Calculated properties

At the r2SCAN+rVV10 level, Si2B11O10S7 (No. 2) shows an energy of formation of -1.66 eV/atom.
At the r2SCAN+rVV10 level, AgInI2 (I4/mcm) shows an energy of formation of -0.39 eV/atom.
According to r²SCAN, Au2MnIn (No. 225) has an energy of formation of -0.25 eV/atom.
At the r²SCAN level, LiIrB (P63/mmc) (no spin) shows an energy of formation of -0.25 eV/atom.
At the PBE level, Ba2CuGaS4 (Fddd) shows an energy of formation of -1.31 eV/atom.
At the r2SCAN+U level, CsCrSnCl6 (No. 216) shows an energy of formation of -1.47 eV/atom.
According to r²SCAN, defect chalcopyrite HgAl2S4 has an energy of formation of -0.99 eV/atom.
At the r2SCAN+rVV10 level, NdC4SeBr (No. 6) shows an energy of formation of -0.87 eV/atom.
At the HSE06 level, FeOsCl8 (No. 71) shows an energy of formation of -0.68 eV/atom.
According to PBE, La3Ga4Cl (No. 140) has an energy of formation of -1.01 eV/atom.
According to PBEsol, Cs2NaGaF6 (No. 225) has an energy of formation of -2.83 eV/atom.
According to r2SCANh, AgCoSeCl (I212121) has an energy of formation of -0.59 eV/atom.